Computed values

hybrid DFT (HSE06) predicts that a molybdenum-for-zirconium substitution (Mo_Zr) in baddeleyite (ZrO2) (charge 0, spin 1, about C1 symmetry, nucleus: O with 1 Mo at 2.02 Å and 2 Zr at 2.07 to 2.17 Å, 2.02 Å from the atom with the most spin) has a smallest-magnitude principal value of the ¹⁷O hyperfine tensor of -0.45 MHz, a principal component of A(¹⁷O) with the second-largest magnitude of 2.56 MHz, a principal component of A(¹⁷O) with the largest absolute value of -6.39 MHz and a core correction A_1c to the ¹⁷O Fermi-contact hyperfine coupling of 1.47 MHz. hybrid DFT (HSE06) predicts that Ca on Al's site next to N on O's site in α-Al2O3 (R-3c) (charge -1, spin 1/2, about C1 symmetry, nucleus: O with 4 Al at 1.85 to 1.99 Å, 2.59 Å from the atom with the most spin) has a smallest-magnitude principal value of the ¹⁷O hyperfine tensor of -6.60 MHz, a principal component of A(¹⁷O) with the second-largest magnitude of -6.64 MHz, a principal component of A(¹⁷O) with the largest absolute value of -27.3 MHz and a core correction A_1c to the ¹⁷O Fermi-contact hyperfine coupling of 5.32 MHz. hybrid DFT (HSE06) predicts that a zirconium-for-magnesium substitution (Zr_Mg) in MgO (charge +1, spin 1/2, about D4h symmetry, nucleus: O with 1 Zr at 2.10 Å and 5 Mg at 2.13 to 2.17 Å, 2.1 Å from the atom with the most spin, mean of 2 alike) has a smallest-magnitude principal value of the ¹⁷O hyperfine tensor of 0.53 MHz, a principal component of A(¹⁷O) with the second-largest magnitude of 2.50 MHz, a principal component of A(¹⁷O) with the largest absolute value of 2.50 MHz and a core correction A_1c to the ¹⁷O Fermi-contact hyperfine coupling of -1.29 MHz. hybrid DFT (HSE06) gives the germanium-oxygen pair (Ge_La–O_i) in A-type La2O3 (charge 0, spin 1/2, about C1 symmetry, nucleus: O with 1 O at 2.19 Å and 5 La at 2.49 to 2.88 Å, with the most spin) (remark: this charge is never the stable one) a smallest-magnitude principal value of the ¹⁷O hyperfine tensor of -0.45 MHz, a principal component of A(¹⁷O) with the second-largest magnitude of -0.63 MHz, a principal component of A(¹⁷O) with the largest absolute value of -263 MHz and a core correction A_1c to the ¹⁷O Fermi-contact hyperfine coupling of 76.7 MHz. hybrid DFT (HSE06) predicts that a cadmium-for-silicon substitution (Cd_Si) in α-quartz SiO2 (P3221, No. 154) (charge +1, spin 3/2, about C1 symmetry, nucleus: O with 1 Si at 1.67 Å and 1 Cd at 2.36 Å, 2.78 Å from the atom with the most spin, mean of 2 alike) (remark: a lower, rearranged state exists) has a smallest-magnitude principal value of the ¹⁷O hyperfine tensor of 27.4 MHz, a principal component of A(¹⁷O) with the second-largest magnitude of 27.8 MHz, a principal component of A(¹⁷O) with the largest absolute value of -104 MHz and a core correction A_1c to the ¹⁷O Fermi-contact hyperfine coupling of 36.7 MHz. hybrid DFT (HSE06) gives a rhodium-for-tin substitution (Rh_Sn) in cassiterite (SnO2) (charge +1, spin 1, about D2h symmetry, nucleus: O with 1 Rh at 1.96 Å and 2 Sn at 2.10 to 2.13 Å, 1.96 Å from the atom with the most spin, mean of 4 alike) a smallest-magnitude principal value of the ¹⁷O hyperfine tensor of 4.14 MHz, a principal component of A(¹⁷O) with the second-largest magnitude of 5.83 MHz, a principal component of A(¹⁷O) with the largest absolute value of -28.8 MHz and a core correction A_1c to the ¹⁷O Fermi-contact hyperfine coupling of 8.52 MHz. hybrid DFT (HSE06) predicts that Mn on Ti's site in anatase TiO2 (I41/amd) (charge +1, spin 2, about Cs symmetry, nucleus: O with 1 Mn at 1.88 Å and 2 Ti at 1.95 to 2.02 Å, 1.88 Å from the atom with the most spin, mean of 2 alike) (remark: a lower, rearranged state exists; a state with opposed spins is lower; the ground state is unsure) has a smallest-magnitude principal value of the ¹⁷O hyperfine tensor of -2.06 MHz, a principal component of A(¹⁷O) with the second-largest magnitude of 3.68 MHz, a principal component of A(¹⁷O) with the largest absolute value of -10.3 MHz and a core correction A_1c to the ¹⁷O Fermi-contact hyperfine coupling of 2.44 MHz. hybrid DFT (HSE06) predicts that a scandium-for-hafnium substitution (Sc_Hf) in ordered Hf0.5Zr0.5O2 (Pc, No. 7) (polar orthorhombic phase, Hf and Zr in alternate (001) planes, charge 0, spin 1/2, about C1 symmetry, nucleus: O with 2 Zr at 2.04 to 2.14 Å and 1 Hf at 2.15 Å, 2.77 Å from the atom with the most spin) (remark: a lower, rearranged state exists) has a smallest-magnitude principal value of the ¹⁷O hyperfine tensor of -0.66 MHz, a principal component of A(¹⁷O) with the second-largest magnitude of -0.75 MHz, a principal component of A(¹⁷O) with the largest absolute value of -13.8 MHz and a core correction A_1c to the ¹⁷O Fermi-contact hyperfine coupling of 3.43 MHz. hybrid DFT (HSE06) predicts that the aluminum-gallium pair (Al_Ge–Ga_Ge) in tetragonal GeO2 (charge -1, spin 1/2, about Cs symmetry, nucleus: O with 2 Ge at 1.86 to 1.88 Å and 1 Al at 1.88 Å, 2.6 Å from the atom with the most spin, mean of 2 alike) has a smallest-magnitude principal value of the ¹⁷O hyperfine tensor of 1.34 MHz, a principal component of A(¹⁷O) with the second-largest magnitude of 1.45 MHz, a principal component of A(¹⁷O) with the largest absolute value of -15.5 MHz and a core correction A_1c to the ¹⁷O Fermi-contact hyperfine coupling of 4.45 MHz. hybrid DFT (HSE06) gives F on O's site next to interstitial H in HfO2 (Pca21) (charge -1, spin 1/2, on the O site with 3 Hf at a mean 2.10 Å, about C1 symmetry, nucleus: O with 3 Hf at 2.04 to 2.14 Å and 1 H at 2.31 Å, 2.14 Å from the atom with the most spin) (remark: this charge is never the stable one; the electron may be partly the host's own) a smallest-magnitude principal value of the ¹⁷O hyperfine tensor of -9.10 MHz, a principal component of A(¹⁷O) with the second-largest magnitude of -9.67 MHz, a principal component of A(¹⁷O) with the largest absolute value of -26.2 MHz and a core correction A_1c to the ¹⁷O Fermi-contact hyperfine coupling of 3.41 MHz. hybrid DFT (HSE06) predicts that Os on Zn's site in wurtzite ZnO (P63mc) (charge +3, spin 1/2, about Cs symmetry, nucleus: O with 1 Os at 1.79 Å and 2 Zn at 2.16 Å, 1.79 Å from the atom with the most spin) has a smallest-magnitude principal value of the ¹⁷O hyperfine tensor of 11.9 MHz, a principal component of A(¹⁷O) with the second-largest magnitude of 14.6 MHz, a principal component of A(¹⁷O) with the largest absolute value of -61.1 MHz and a core correction A_1c to the ¹⁷O Fermi-contact hyperfine coupling of 18.6 MHz. hybrid DFT (HSE06) predicts that Si on Hf's site next to Si on Hf's site in HfSiO4 (I41/amd) (charge -1, spin 1/2, about C1 symmetry, nucleus: O with 2 Si at 1.64 to 2.07 Å and 1 Hf at 2.18 Å, 2.07 Å from the atom with the most spin) (remark: this charge is never the stable one) has a smallest-magnitude principal value of the ¹⁷O hyperfine tensor of -42.5 MHz, a principal component of A(¹⁷O) with the second-largest magnitude of -42.6 MHz, a principal component of A(¹⁷O) with the largest absolute value of -74.7 MHz and a core correction A_1c to the ¹⁷O Fermi-contact hyperfine coupling of 7.94 MHz.